DFT results

With PET-MAD-S 1.6 (machine-learned potential), we obtain for the AlAs3Ga2 (10-10) surface (P31m, trigonal) (6.0 Å film) a surface energy γ of 0.7 J m⁻².

With rMGGAC, we obtain for Bi4In5Sn2 (P2/m, monoclinic) a density of states within about 0.4 eV of the Fermi energy of 0.484 states/eV per atom.

With GGA-PBEsol, we obtain for the AsIn5PSb3 (010) surface (Imm2, orthorhombic) (4.5 Å film) an E_vac − E_VBM of 4.8 eV.

Calculations on calcium replacing indium (10-fold site) in tetragonal indium monotelluride (I4/mcm, tetragonal) (1 in 16) with PET-MAD-S 1.6 (machine-learned potential) (remark: doubtful: the cell's symmetry or starting geometry may have kept it from a lower structure) yield a substitution energy E_sub of -2.6 eV.

With HISS, we obtain for the GePd5 (110) surface (C2/m, monoclinic) (8.9 Å film) a work function of 5.0 eV.

With LDA, we obtain for Ca6PdSb2 (P-62m, hexagonal) (remark: doubtful: it includes the strain energy of another functional's geometry) an E_form of -0.8 eV per atom.

With r²SCAN, we obtain for C2Si3Ta2Zr4 (C2, monoclinic) an E_form of -0.4 eV per atom.

Calculations on Ag15Au6Ni2Zn10 (Cm, monoclinic) (close pair) with vdW-DF2 (remark: doubtful: it includes the strain energy of another functional's geometry) yield a pair interaction energy E_int (negative values indicate attraction) of 0.328 eV.

With PET-MAD-S 1.6 (machine-learned potential), we obtain for La substituting for Sr in SrPt2Si (P3212) (1 in 9) a substitution energy E_sub of -0.7 eV.

Calculations on the neutral strontium vacancy in MnO6Sr2W (P21/c, monoclinic) (40-atom cell) with PBEsol+U (remark: not the ground state) yield a cell spin magnetic moment of 18 μ_B and a largest atomic spin magnetic moment of 4.403 μ_B.

With GGA-PBEsol, we obtain for the cubic GaPu3 (111) surface (7.7 Å film) (remark: not the ground state) a theoretical band-gap energy of 0.0 eV.

With optB88-vdW, we obtain for the MoW (010) surface (Cmme, orthorhombic) (6.7 Å film) a theoretical band-gap energy of 0.0 eV.

Calculations on Sn substituting for Sb in VSbO5 (C2/c) (1 in 4) with EV93 yield a cell spin magnetic moment of 0.993 μ_B and a largest atomic spin magnetic moment of 0.248 μ_B.

With GGA-PBEsol, we obtain for titanium replacing vanadium in Ag2AsO6V (P-1, triclinic) (1 in 4) a cell spin magnetic moment of 0.958 μ_B and a largest atomic spin magnetic moment of 0.113 μ_B.

Calculations on CsF6GeNa (C2, monoclinic) with DD-r²SCANH yield a theoretical band-gap energy of 12.5 eV.

Calculations on an atomically thin sheet of BrIO2Y2 (P4mm, tetragonal) (2 layers) with r²SCAN+D3(BJ) yield an E_vac − E_VBM of 6.5 eV.

Calculations on a neutral Sn vacancy (site 2 of 3) in Ca2CoSn8 (P4/mmm) (33-atom cell) with TPSS yield a density of states within about 0.4 eV of the Fermi energy of 0.505 states/eV per atom.

Calculations on lithium replacing manganese in orthorhombic Al6Mn (1 in 4) with optB88-vdW yield a density of states within about 0.4 eV of the Fermi energy of 0.374 states/eV per atom.

With r²SCAN, we obtain for a neutral Fe-on-Hf antisite (next to 12 Fe, 3 Hf and 1 Zr) in Hf2ZrTaFe8 (P3m1) (36-atom cell) a mean outward relaxation of the nearest neighbours around the defect of -0.032 angstrom and a max. displacement of host atoms of 0.107 angstrom.

With r²SCAN, we obtain for Mn4RuTi5 (P4/mmm, tetragonal) (remark: doubtful) a density of states within about 0.4 eV of the Fermi energy of 0.798 states/eV per atom, a spin polarization P close to the Fermi level of -63.14 % and a largest atomic spin magnetic moment of 2.234 μ_B.

Calculations on the neutral zinc vacancy in Co2CrZn2 (I4/mmm, tetragonal) (25-atom cell, from the pure elements) with TM (remark: doubtful: it includes the strain energy of another functional's geometry) yield a ΔEf of 1.7 eV.

Calculations on the cotunnite hafnium oxide (010) surface (4.9 Å film) with r²SCAN yield a surface energy γ of 1.1 J m⁻².

With HSE, we obtain for the AsGaInN (110) surface (Pmc21, orthorhombic) (13.2 Å film) an E_vac − E_VBM of 5.5 eV.

With HSE, we obtain for an atomically thin sheet of Hf2PtSe3Te3 an E_vac − E_VBM of 5.3 eV.

With r²SCAN, we obtain for Hf substituting for Cu in L12 AuCu3 (Pm-3m) (1 in 24) a cell parameter a of 3.765 angstrom, a mean dopant-site bond length (CN = 12) of 2.724 angstrom and a ΔV/V (per-atom volumes) of 2.558 %.

With r²SCAN+rVV10, we obtain for nitrogen replacing oxygen (site 2 of 4) in Cs2Li2O4Ti (P-1, triclinic) (1 in 16) (remark: doubtful: it includes the strain energy of another functional's geometry) a substitution energy E_sub of 5.4 eV.

Calculations on the neutral copper vacancy (site 3 of 3) in Al6Cu3Ni (P3m1, trigonal) (30-atom cell) with GGA-PBEsol yield a density of states within about 0.4 eV of the Fermi energy of 0.248 states/eV per atom.

With LAK, we obtain for Ge4TaZr5 (P4/m, tetragonal) a density of states within about 0.4 eV of the Fermi energy of 0.585 states/eV per atom.

With GAM, we obtain for eldfellite (FeNaO8S2) (remark: not the ground state) a largest atomic spin magnetic moment of 4.075 μ_B.

Calculations on the As4Ga2MgSi (100) surface (I-42m, tetragonal) (8.7 Å film) with GGA-PBEsol yield a theoretical band-gap energy of 0.0 eV.

With SCAN+rVV10, we obtain for the GeHgSe (100) surface (P21/m, monoclinic) (11.8 Å film) (remark: doubtful: it includes the strain energy of another functional's geometry) a surface energy γ of 0.3 J m⁻².

Calculations on neutral boron at an interstitial site in Ir3Ru (Pm-3m, cubic) (32-atom cell, Ru-rich) with GGA-PBEsol (remark: doubtful) yield a ΔEf of 0.9 eV.